Computed values

tetragonal CaAgZn2F8 [I-4m2]
functional: DFT (r2SCAN)
mean Bader basin volume (Ag): 14.4 Å³
mean Bader basin volume (Ca): 11.1 Å³
mean Bader basin volume (Zn): 11.7 Å³
mean Bader basin volume (F): 15.3 Å³

monoclinic MoTe3 [P21/c]
functional: r²SCAN+rVV10
mean Bader basin volume (Mo): 16.1 Å³
mean Bader basin volume (Te): 31.6 Å³

monoclinic Hf2Zr2C3 [C2/m]
functional: DFT (r2SCAN)
mean Bader basin volume (Hf): 16.0 Å³
mean Bader basin volume (Zr): 13.2 Å³
mean Bader basin volume (C): 14.7 Å³

hexagonal VMoGaC [P-6m2]
functional: DFT (r2SCAN)
mean Bader basin volume (V): 9.5 Å³
mean Bader basin volume (Mo): 13.6 Å³
mean Bader basin volume (Ga): 17.0 Å³
mean Bader basin volume (C): 9.9 Å³

rhombohedral Zr4C2Bi [R-3m]
functional: DFT (r2SCAN)
mean Bader basin volume (Zr): 16.7 Å³
mean Bader basin volume (C): 15.3 Å³
mean Bader basin volume (Bi): 30.5 Å³

La2RhIr3Si4 [P-4m2]
functional: DFT (r2SCAN)
mean Bader basin volume (La): 20.0 Å³
mean Bader basin volume (Rh): 18.4 Å³
mean Bader basin volume (Ir): 21.6 Å³
mean Bader basin volume (Si): 13.3 Å³

orthorhombic NaSr2BiS4 [Imma]
functional: r²SCAN+rVV10
mean Bader basin volume (Na): 9.2 Å³
mean Bader basin volume (Sr): 18.5 Å³
mean Bader basin volume (Bi): 22.3 Å³
mean Bader basin volume (S): 33.1 Å³

SrCaMg2In2 [P-3m1]
functional: DFT (r2SCAN)
mean Bader basin volume (Sr): 23.2 Å³
mean Bader basin volume (Ca): 15.7 Å³
mean Bader basin volume (Mg): 12.3 Å³
mean Bader basin volume (In): 55.6 Å³

monoclinic ordered PdGe0.75Si0.25 [Pm]
functional: DFT (r2SCAN)
mean Bader basin volume (Pd): 17.0 Å³
mean Bader basin volume (Ge): 15.1 Å³
mean Bader basin volume (Si): 13.2 Å³

Nb6Mo5Fe [Immm]
functional: DFT (r2SCAN)
mean Bader basin volume (Nb): 15.1 Å³
mean Bader basin volume (Mo): 18.2 Å³
mean Bader basin volume (Fe): 15.2 Å³

MgTiIrGa [F-43m]
functional: DFT (r2SCAN)
mean Bader basin volume (Mg): 5.0 Å³
mean Bader basin volume (Ti): 10.1 Å³
mean Bader basin volume (Ir): 27.7 Å³
mean Bader basin volume (Ga): 18.1 Å³

orthorhombic Ca2Au3Ga2 [Cmcm]
functional: DFT (r2SCAN)
mean Bader basin volume (Ca): 14.0 Å³
mean Bader basin volume (Au): 29.3 Å³
mean Bader basin volume (Ga): 17.0 Å³

tetragonal Hg2Cd [I4/mmm]
functional: DFT (r2SCAN)
mean Bader basin volume (Hg): 25.4 Å³
mean Bader basin volume (Cd): 20.8 Å³

rhombohedral Y2SnP [R-3m]
functional: r²SCAN+rVV10
mean Bader basin volume (Y): 16.3 Å³
mean Bader basin volume (Sn): 39.9 Å³
mean Bader basin volume (P): 30.3 Å³

CsRb2PuF6 [P21/c]
functional: r²SCAN+U
mean Bader basin volume (Cs): 37.3 Å³
mean Bader basin volume (Rb): 27.4 Å³
mean Bader basin volume (Pu): 19.5 Å³
mean Bader basin volume (F): 19.0 Å³

La4Si3 [I-43d]
functional: DFT (r2SCAN)
mean Bader basin volume (La): 24.7 Å³
mean Bader basin volume (Si): 35.1 Å³